At the DFT-r2SCAN level, intermetallic ScAuZn₄ [P6/mmm, No. 191] shows a L* value of 79, an a* of 6, a b* (CIELAB color) of 0.00 and a metric chroma C*_ab of 6.
At the DFT-r2SCAN level, intermetallic ZnGa₆Al [C2/m, No. 12] shows an intraband plasma frequency of 8.84 eV, a Fermi-surface rms average of v_F of 12.6 ×10⁵ m/s, an electrical resistivity times electron MFP of 8.46 ×10⁻¹⁶ Ω m², a minimum plasma frequency of 6.88 eV, an ω_p,max of 10.00 eV and a product of resistivity and electron mean free path along the most favourable axis of 6.90 ×10⁻¹⁶ Ω m².
According to DFT-r2SCAN, Ba5Ga6F2 [P-3c1] has a nearest-neighbour bond length d(Ba–F) of 2.61 Å and a Ga–Ga nearest-neighbor distance of 2.69 Å.
According to r²SCAN+rVV10, Tl2MnV2Se6 [C2/m] has a formation enthalpy of -0.8 eV/atom.
According to DFT-r2SCAN, Y5CoAg2 [Pbam] has an EFG V_zz (Co) of 3.34 ×10²¹ V/m², an EFG asymmetry (Co) of 0.78, an abs(C_Q) for Co of 33.9 MHz, a highest Co NQR frequency of 6.80 MHz, an EFG V_zz (Ag) of -13.1 ×10²¹ V/m² and an EFG asymmetry (Ag) of 0.28.
At the DFT-r2SCAN level, Ti₈C₃Sb₂N₃ [P3̄m1, No. 164] shows a reflectance (λ = 450 nm) of 45 %, a reflectance (λ = 550 nm) of 54 %, a reflectance (λ = 633 nm) of 62 % and a reflectance (λ = 650 nm) of 62 %.
According to r²SCAN+rVV10 shifted to the HSE06 gap, NO₂SbF₆ [Cmmm, No. 65] has a long-wavelength refractive index of 1.50, an electronic part of the relative permittivity (ε_el) of 2.25, a real part of the complex refractive index at 589 nm of 1.51, a Δn(λ → ∞) of 0.242, a birefringence at a wavelength of 589 nm of 0.254 and an Abbe no. of 66.
At the DFT-r2SCAN level, the calcium aluminum antimonide Ca₅Al₂Sb [I4/mcm, No. 140] shows a worst-axis ρ_0λ of 50.8 ×10⁻¹⁶ Ω m² and a spin polarization of the current of -14 %.
According to r²SCAN+U, the strontium molybdenum oxide Sr₂MoO₄ [Pbca, No. 61] has a max. atomic-sphere spin moment m_s of 1.01 μB, an average spin splitting in the highest 1 eV of occupied states of 0.015 eV, an average spin splitting in the lowest 1 eV of unoccupied states of 0.026 eV and a ΔE (lowest non-altermagnetic order minus lowest altermagnetic order) of -0.3 meV per magnetic atom.
At the DFT-r2SCAN level, the vanadium chromium iron germanide VCrFeGe [F4̄3m, No. 216] shows a V 3d electron count per atom (filled states) of 3.9, a V 3d-band center vs. E_F (occupied states) of -2.61 eV, a Cr 3d electron count per atom (filled states) of 5.4, a Cr 3d-band center vs. E_F (occupied states) of -2.16 eV, a Fe 3d electron count per atom (filled states) of 7.0 and a Fe 3d-band center vs. E_F (occupied states) of -2.30 eV.
At the r²SCAN+rVV10 level, the calcium hafnium selenide CaHf₄Se₈ [R3̄m, No. 166] shows a DOS at the Fermi level of 0.31 per eV per atom.
At the DFT-r2SCAN level, Sr3MgGa2 [P4/mmm] shows a width of the hyperbolic region of 0.00 eV and a ⟨ε_2^inter⟩ (800–2500 nm) of 32.
At the r²SCAN+rVV10 level, C₂₄H₂₈LiN₈S₄Sm [I4̄, No. 82] shows a nearest-neighbour bond length d(C–H) of 1.08 Å, a nearest-neighbour bond length d(C–N) of 1.34 Å, a nearest-neighbour bond length d(C–S) of 1.72 Å, a nearest-neighbour bond length d(Li–N) of 2.29 Å and a nearest-neighbour bond length d(Sm–N) of 2.62 Å.
According to DFT-r2SCAN, intermetallic BaAg₃Zn [P6₃/mmc, No. 194] has an absorptive part of the interband relative permittivity at 0.5 eV of 49, an absorptive part of the interband relative permittivity at 0.75 eV of 41, an absorptive part of the interband relative permittivity at 1 eV of 33, an absorptive part of the interband relative permittivity at 1.25 eV of 21, an absorptive part of the interband relative permittivity at 1.5 eV of 18 and an absorptive part of the interband relative permittivity at 2 eV of 15.
At the r²SCAN+rVV10 shifted to the HSE06 gap level, C₈H₆O₂N₂S₄ [P1̄, No. 2] shows a refractive index at 589 nm in a direction 34° from the a axis of 1.70, a principal refractive index at 589 nm (33° from b) of 2.06 and a refractive index n for 589 nm light polarised at 27° to the c axis of 3.96.
At the r²SCAN+rVV10 level, CsH2TeCl8 [P-1] shows a worst-axis ρ_0λ of 419 ×10⁻¹⁶ Ω m².
At the r²SCAN shifted to the HSE06 gap level, Pd2OF2 [I41/amd] shows an ordinary refractive index at 589 nm of 2.04 and a real part of the refractive index for E ∥ c at 589 nm of 2.36.
At the DFT-r2SCAN level, Ba₂SbO₂Se₂ [I4/mmm, No. 139] shows a total DOS at the Fermi energy calculated with SOC of 0.16 per eV per atom.
At the DFT-r2SCAN level, marcasite-type RuAs₂ [Pnnm, No. 58] shows an avg. Bader vol. (Ru) of 15.6 Å³ and an avg. Bader vol. (As) of 17.5 Å³.
According to r²SCAN shifted to the HSE06 gap, Nb2O2(Se2O5)(SeO3)2 [Pc] has an E_onset (direct absorption, α = 1/μm) of 4.06 eV, a computed onset energy in excess of the band gap E_g of 0.34 eV, an E_onset (direct absorption, α = 10/μm) of 4.88 eV, a direct contribution to the absorption coefficient at 589 nm of 0.00 per μm and a η_max of an ideal 0.5 μm thick solar cell (direct transitions only) of 0.0 %.
According to DFT-r2SCAN, intermetallic TiVWCo₉ [R3m, No. 160] has a total DOS at the Fermi energy calculated with SOC of 0.88 per eV per atom and an E_coh with spin-orbit coupling of 4.89 eV/atom.
According to DFT-r2SCAN, the strontium lanthanum silicide Sr₂LaSi₆ [P6/mmm, No. 191] has an abs(C_Q) for La of 4.62 MHz, a highest La NQR frequency of 0.990 MHz, an EFG V_zz (Si) of -2.95 ×10²¹ V/m² and an EFG asymmetry (Si) of 0.02.
According to DFT-r2SCAN, Y2Ti2SiO9 [C2/m] has an avg. Bader vol. (Y) of 12.8 Å³, an avg. Bader vol. (Ti) of 6.7 Å³, an avg. Bader vol. (Si) of 2.7 Å³ and an avg. Bader vol. (O) of 13.3 Å³.
According to DFT-r2SCAN, intermetallic Ba₅In [P4/mmm, No. 123] has an EFG V_zz (In) of -5.77 ×10²¹ V/m², an EFG asymmetry (In) of 0.00, an abs(C_Q) for In of 108 MHz and a highest In NQR frequency of 18.0 MHz.
According to r²SCAN+U, CaNi2O4 [I41/amd] has a band-gap shift per unit pressure of -4.0 meV/GPa, a computed derivative of the band gap with respect to ln V of 0.48 eV, a computed rate of change of the minimum vertical gap with the natural logarithm of volume of 0.15 eV, a relative change in magnetic moment per unit volumetric strain, (dM/M)/(dV/V) of 1.09 and a bulk modulus B of 121 GPa.
At the DFT-r2SCAN level, the lanthanum cobalt iridium phosphide La₂CoIr₄P₃ [P4̄m2, No. 115] shows a 11 component of the elastic stiffness tensor in Voigt notation of 283 GPa, a 12 component of the elastic stiffness tensor in Voigt notation of 137 GPa, a 13 component of the elastic stiffness tensor in Voigt notation of 135 GPa, a 33 component of the elastic stiffness tensor in Voigt notation of 305 GPa, a 44 component of the elastic stiffness tensor in Voigt notation of 97.7 GPa and a 66 component of the elastic stiffness tensor in Voigt notation of 90.6 GPa.
According to r²SCAN+rVV10, the bismuth copper telluride BiCuTe₂ [Pnma, No. 62] has a Bi 6s electron count per atom (filled states) of 1.9, a Bi 6s-band center vs. VBM (occupied states) of -11.28 eV, a Bi 6p electron count per atom (filled states) of 2.7, a Cu 3d electron count per atom (filled states) of 9.8, a Cu 3d-band center vs. VBM (occupied states) of -2.47 eV and a Te 5s electron count per atom (filled states) of 1.8.
According to r²SCAN+rVV10, the calcium lanthanum yttrium selenide CaLa₃Y₂Se₆ [C2/m, No. 12] (remark: metallic, and in good metals electrons carry most of the heat) has a B/G of 2.01, a longitudinal wave velocity of 4.61 km/s, a transverse elastic wave velocity v_t of 2.52 km/s, an average acoustic velocity of 2.81 km/s, a Debye temperature (Θ_D) of 282 K and a minimum lattice thermal conductivity of 0.61 W m⁻¹ K⁻¹.
According to DFT-r2SCAN, CaK₂P₂O₆ [C2/m, No. 12] has a V/N of 15 Å^3/atom.
At the r²SCAN+rVV10 level, ReNClF₅ [P2₁/m, No. 11] shows an EFG V_zz (Re) of -43.1 ×10²¹ V/m², an EFG asymmetry (Re) of 0.02, an abs(C_Q) for Re of 2023 MHz, a highest Re NQR frequency of 607 MHz, an EFG V_zz (N) of 3.14 ×10²¹ V/m² and an EFG asymmetry (N) of 0.01.
According to r²SCAN+rVV10, the barium copper hafnium selenide Ba₂Cu₂HfSe₅ [C2/m, No. 12] has a 44 component of the elastic stiffness tensor in Voigt notation of 25.9 GPa, a 55 component of the elastic stiffness tensor in Voigt notation of 30.7 GPa, a 66 component of the elastic stiffness tensor in Voigt notation of 38.5 GPa, a 15 component of the elastic stiffness tensor in Voigt notation of 2.7 GPa, a 25 component of the elastic stiffness tensor in Voigt notation of 1.5 GPa and a 35 component of the elastic stiffness tensor in Voigt notation of -0.2 GPa.
At the DFT-r2SCAN level, intermetallic TaAg₂Au₈ [Immm, No. 71] shows a Ta 5d partial density of states at the Fermi level per eV per Ta atom of 1.53, an Ag 4d partial density of states at the Fermi level per eV per Ag atom of 0.043 and an Au 5d partial density of states at the Fermi level per eV per Au atom of 0.10.